[DFT-PBEsol] B2 NiAl [Pm-3m], Pd on Ni's site (remark: not checked against measurements): relaxation volume ΔV_rel = 5.2 Å³, formation energy sensitivity to equibiaxial tensile strain in the (001) plane, ∂E_form/∂ε = -39 meV/%, strain coefficient of the formation energy for uniaxial stress along [100], tension positive = -12 meV/%
[transition-state theory with Eckart tunneling on PW6B95-D3(BJ)//ωB97X-D3(BJ)] the gas-phase reaction Zr(N(CH3)2)4 + HOSiH2OSiH2OH → Zr(OSiH2OSiH2OH)(N(CH3)2)3 + HN(CH3)2, path: proton relay through the neighboring OH; second reactant: a molecular model of a pair of neighbouring silanols; surface modeled: silica (remark: not checked against measurements; the direct proton transfer may be lower; overstated, as the saddle lies below the reactants): log10 of the high-pressure-limit rate constant (cm³ molecule⁻¹ s⁻¹) at 100 °C = -9.8, log10 of the high-pressure-limit rate constant (cm³ molecule⁻¹ s⁻¹) at 200 °C = -11.1, log10 of the high-pressure-limit rate constant (cm³ molecule⁻¹ s⁻¹) at 300 °C = -12.2, log10 of the high-pressure-limit rate constant (cm³ molecule⁻¹ s⁻¹) at 400 °C = -12.9
[r²SCAN+rVV10 with HSE06 band edges] As2Se3 [C2/m], interstitial Si, in the growth that favours it most, with chemical potentials relative to the elements of -1.1 eV for Si (remark: a lower state may be missing; not checked against measurements): charge-state +4 formation energy (EF at the VB maximum) = 0.38 eV, charge-state +3 formation energy (EF at the VB maximum) = 0.85 eV, charge-state +2 formation energy (EF at the VB maximum) = 0.46 eV, charge-state +1 formation energy (EF at the VB maximum) = 1.24 eV, charge-state 0 formation energy (EF at the VB maximum) = 2.04 eV, defect formation energy at mid-gap = 1.52 eV
[DFT (LDA)] Sc- and Nb-codoped o-ZrO2 (Pca2₁), Sc at 12.5% and Nb at 12.5% of the cation sublattice, unstressed, a single quasi-random Zr24Sc4Nb4O64 supercell, uniform P reversal in which polar and spacer layers trade places (remark: not checked against measurements): energy offset of the reversed-polarization state from the starting state, without dopant migration = 2.6 meV per formula unit, spontaneous polarisation along c, taken as half the switched charge = 57.8 μC cm⁻²
[r²SCAN+rVV10] amorphous Zr2Al2O7, one H2O molecule, at one cell's lowest site, centred 1.09 Å from the nearest atom of the undisturbed glass, closest contact H to O 1.35 Å, at rest (remark: a learned potential made the glass; bonds of the glass change; for the intact gas, which may also react with the glass): maximum guest harmonic frequency in the frozen-host approximation = 2810 cm⁻¹, 2nd highest harmonic frequency of the guest (host atoms fixed) = 2260 cm⁻¹, rigid-host harmonic frequency ω of guest mode 3 (in descending order of frequency) = 1640 cm⁻¹, 4th highest harmonic eigenfrequency of the guest with the glass immobilised = 1180 cm⁻¹, 5th highest harmonic eigenfrequency of the guest with the glass immobilised = 1060 cm⁻¹, 6th highest harmonic eigenfrequency of the guest with the glass immobilised = 880 cm⁻¹
[LAK on r²SCAN geometries] InGaZnO4 in the amorphous phase, In atom (bonded to 5 O; 3.89 Å from the defect) at an O vacancy holding one H (charge -1; as H on metal; the missing O was bonded to 1 In, 1 Ga and 1 Zn; nearest metals In at 1.6 Å, Ga at 1.7 Å, Zn at 2.5 Å, Zn at 2.7 Å and Ga at 3.7 Å) (remark: such values missed their lab check, which had only other elements; a learned potential made the glass; metals trap two of the electrons, and in HSE06 such forms are almost never as stable as charge +1): QCC C_Q for In-115 = -160 MHz
[DD-RSH-CAM] zinc-blende BP [F-43m], Na on B's site (remark: a charge may not be stable): (+2/+1) charge transition level above the VBM = 0.10 eV, (+2/+1) charge transition level below the CBM = 1.85 eV, (-1/-2) charge transition level above the VBM = 1.80 eV, (-1/-2) charge transition level below the CBM = 0.15 eV
[r²SCAN+rVV10] bulk MgO [Fm-3m], etch reaction MgO(s) + 2 HCl(g) + TMEDA(g) → MgCl2(TMEDA)(g) + H2O(g) (TMEDA = tetramethylethylenediamine): overall reaction energy, normalized per atom removed = -0.89 eV
[PBEsol on HSE06 geometries] alpha-quartz silicon dioxide [P3221], B-H pair (B_Si–H_i), charge +1, spin 1/2, about C1 symmetry, nucleus: B with 4 O at 1.37 to 1.60 Å, part of the defect, 1.48 Å from the atom with the most spin (remark: HSE06, which gave the structure, may spread the hole too far): a_iso(¹¹B) = -13.2 MHz, b(¹¹B) (A∥ = a + 2b) = -2.08 MHz, e²qQ/h for ¹¹B = -1.41 MHz, N↑ − N↓ in the atom's Voronoi cell = -0.010 electrons
[ωB97X-D3(BJ)] gaseous GaH3(NCMe)⁺, doublet, cation of: (acetonitrile)trihydridogallium: largest H–Ga–N bond angle = 111 deg
[HSE06 ΔSCF on r²SCAN+rVV10 geometries] clean α-Al2O3(0001), surface Al atom (bonded to 5 O; 1.6 Å below the adsorbate-free surface's top heavy atom; one of 2 alike) beside intact adsorbed MoOCl4, at a coverage of 0.73/nm² (remark: its lab check passed, but had no case like this; partly dissociated, with a bond stretched by over 18%; a bond of the surface opens): Al 2p3/2 BE shift from the substrate signal = 0.02 eV
[LC-ωPBE + transition-state theory with a kT/h prefactor] a Ga dangling bond (backed by three N) near the interface of Al2O3 on Al0.25Ga0.75N(0001), 0.9 Å into the Al0.25Ga0.75N from interface 1, the Ga face, (0001), of Al0.25Ga0.75N against Al2O3, total charge 0, reaction: Ga• + H2O → Ga-OH + H (remark: one path at one site in one model; the released atom ends up bonded, not free; not checked against measurements): log10 of the backward rate constant in s⁻¹, including ZPE correction, at 125 °C = 5.7, log10 of the backward rate constant in s⁻¹, including ZPE correction, at 400 °C = 8.9